Calculated properties

According to HSE06, Ga_i in Si (ground-state configuration along the migration path) (remark: the same calculation in r2SCAN missed its lab check) has an isotropic elastic dipole in charge state +1 with the Fermi level at the VBM (positive for lattice expansion) of 9.1 eV.

According to RPBE, P_W in W (remark: the same calculation in PBEsol missed its lab check) has a diagonal component of the isotropic elastic dipole tensor, P11 = P22 = P33 (positive for lattice expansion) of -6.6 eV.

According to RPBE, Rh on Al's site in Al (Fm-3m) (remark: the same calculation in PBEsol missed its lab check) has a diagonal component of the isotropic elastic dipole tensor, P11 = P22 = P33 (positive for lattice expansion) of -4.4 eV.

According to RPBE, Hf_Ti in rocksalt TiC (Fm-3m) (remark: not checked against measurements) has a diagonal component of the isotropic elastic dipole tensor, P11 = P22 = P33 (positive for lattice expansion) of 8.0 eV.

At the r²SCAN level, Rh on Si's site in 3C-SiC (F-43m) (in its lowest form at each charge) (remark: not checked against measurements) shows an isotropic elastic dipole in charge state +1 with the Fermi level at the VBM (positive for lattice expansion) of 6.3 eV.

At the PBEsol level, Li_Mo in Mo (remark: this method missed its lab check) shows a diagonal component of the isotropic elastic dipole tensor, P11 = P22 = P33 (positive for lattice expansion) of -5.0 eV.

According to r²SCAN, Sn_Co in CaF2-type CoSi2 (remark: not checked against measurements) has a diagonal component of the isotropic elastic dipole tensor, P11 = P22 = P33 (positive for lattice expansion) of 24.6 eV.

According to r²SCAN, Co on Al's site in B2 RuAl (Pm-3m) (remark: not checked against measurements) has a diagonal component of the isotropic elastic dipole tensor, P11 = P22 = P33 (positive for lattice expansion) of -1.5 eV.

According to RPBE, C_i in Ir (ground-state configuration along the migration path) (remark: the same calculation in PBEsol missed its lab check) has a diagonal component of the isotropic elastic dipole tensor, P11 = P22 = P33 (positive for lattice expansion) of 17.4 eV.

According to PBEsol, Rh_Ag in Ag (remark: this method missed its lab check) has a diagonal component of the isotropic elastic dipole tensor, P11 = P22 = P33 (positive for lattice expansion) of -2.8 eV.

At the PBEsol level, Y_Cu in Cu (remark: this method missed its lab check) shows a diagonal component of the isotropic elastic dipole tensor, P11 = P22 = P33 (positive for lattice expansion) of 16.4 eV.

At the RPBE level, Ti_Rh in Rh (remark: the same calculation in PBEsol missed its lab check) shows a diagonal component of the isotropic elastic dipole tensor, P11 = P22 = P33 (positive for lattice expansion) of 1.7 eV.

According to r²SCAN, In_Al in B2 NiAl (Pm-3m) (remark: not checked against measurements) has a diagonal component of the isotropic elastic dipole tensor, P11 = P22 = P33 (positive for lattice expansion) of 7.9 eV.

At the HSE06 level, Hg_Mg in MgO (lowest-energy configuration for each charge state) (remark: not checked against measurements) shows a principal value of the isotropic elastic dipole tensor, P, for q = 0 (positive = expansive) of 12.6 eV.

At the HSE06 level, W on C's site in C (Fd-3m) (in its lowest form at each charge) shows a principal value of the isotropic elastic dipole tensor, P, for q = 0 (positive = expansive) of 44.2 eV.

At the HSE06 level, Ti_Ga in GaP (lowest-energy configuration for each charge state) (remark: not checked against measurements) shows an isotropic elastic dipole in charge state +1 with the Fermi level at the VBM (positive for lattice expansion) of 3.0 eV.

According to HSE06, Mn_i in Ge (ground-state configuration along the migration path) (remark: the same calculation in r2SCAN missed its lab check) has an isotropic elastic dipole in charge state +2 with the Fermi level at the VBM (positive for lattice expansion) of 7.6 eV.